DFT results

Within rVV10, C₄H₄N₆S₂ [C2/c, #15] (at 4 GPa) (remark: doubtful: two programs disagree under rVV10) is found to have a CBM effective mass of 3.28 m₀.
As₃Fe₂Pt₂SbZr₄ [C2, #5] was studied in DFT (PBEsol), where its CBM effective mass equals 0.52 m₀.
Within DFT-LDA, Li2CdGeSe2Te2 [Fmm2] (remark: doubtful) is found to have a CBM effective mass of 0.13 m₀.
Cd₃PbS₄ [Pm, #6] was studied in TM (remark: doubtful: it relaxed to a cell whose proportions differ from the given one's by over 8%), where its CBM effective mass equals 0.36 m₀.
Within HSE12s, Ba2SrMoO6 [Fm-3m] is found to have a CBM effective mass of 0.78 m₀.
Hf₃S₈Zr [R-3m, #166] was studied in rev-vdW-DF2, where its CBM effective mass equals 0.44 m₀.
Within r2SCAN+rVV10, InO₃Sb [Cm, #8] is found to have a CBM effective mass of 0.47 m₀.
C₁₂H₃₀I₄N₂ [C2/m, #12] (at 3 GPa) was studied in DFT (r2SCAN), where its CBM effective mass equals 1.69 m₀.
Within DFT (PBEsol), BaCuLuS₂Te [Cmcm, #63] is found to have a CBM effective mass of 0.61 m₀.
Within r2SCAN+rVV10, CdMg₃Se₈Zn₄ [P3m1, #156] is found to have a CBM effective mass of 0.16 m₀.
Within DFT (PBEsol), AgAlTe2 [I-42d] (+1.5% biaxial strain in the (100) plane) is found to have a CBM effective mass of 0.10 m₀.
Al₂AsP [P1, #1] was studied in DFT (PBEsol), where its CBM effective mass equals 0.30 m₀.
Within hybrid DFT (HSE06), rubidium bromide [R3m, #160] is found to have a CBM effective mass of 0.39 m₀.
Within hybrid DFT (HSE06), Ca₄SeSr₂Te₅ [C2/m, #12] (-1% uniaxial strain along [010]) (remark: doubtful) is found to have a CBM effective mass of 0.34 m₀.
Within DFT (PBEsol), Ba2Na2Te2Se [C2/m] (remark: doubtful) is found to have a CBM effective mass of 0.25 m₀.
Within DFT (r2SCAN), CMgZn [P4₂22, #93] is found to have a CBM effective mass of 0.12 m₀.